Calculated properties

triclinic barium aluminum sulfide (Ba5Al16S29) (space group P1) / HSEsol / calculated smallest valence-to-conduction band separation at the same k-point 3.69 eV / mass density 2.99 g/cc / E_compound − E_competing phases 48 meV atom⁻¹
CsAuGa (space group I-42m) / HSE / calculated smallest valence-to-conduction band separation at the same k-point 0.71 eV
orthorhombic CdSnSeBr2 (space group Pnma) / HSE / calculated smallest valence-to-conduction band separation at the same k-point 2.56 eV
K3MoSbF5 (space group P-1) / r²SCAN+U / calculated smallest valence-to-conduction band separation at the same k-point 0.91 eV
monoclinic AuSiAs (space group Cc) / HSE / calculated smallest valence-to-conduction band separation at the same k-point 0.87 eV
trigonal nickel rhenium oxide (NiRe2O8) (space group P-3m1) / HSE / calculated smallest valence-to-conduction band separation at the same k-point 4.96 eV
Cs2NaP (space group P63/mmc) / HSE / calculated smallest valence-to-conduction band separation at the same k-point 1.19 eV
monoclinic cesium sodium vanadium iodide (Cs2NaVI6) (space group C2/m) / r²SCAN+rVV10 / calculated smallest valence-to-conduction band separation at the same k-point 0.85 eV
trigonal sodium platinum carbide (Na2PtC2) (space group P-3m1) / HSE / calculated smallest valence-to-conduction band separation at the same k-point 1.00 eV
Cu2S (space group Fm-3m) / HSE / calculated smallest valence-to-conduction band separation at the same k-point 0.37 eV [lab value: Cu2S (γ): smallest direct gap 1.7 eV (film, 300 K, transmission and reflection)]
Ba5PHF8 (space group P4mm) / HSE / calculated smallest valence-to-conduction band separation at the same k-point 2.78 eV
monoclinic sodium silver oxide (NaAgO2) (space group C2/m) / r²SCAN+rVV10 / calculated smallest valence-to-conduction band separation at the same k-point 1.37 eV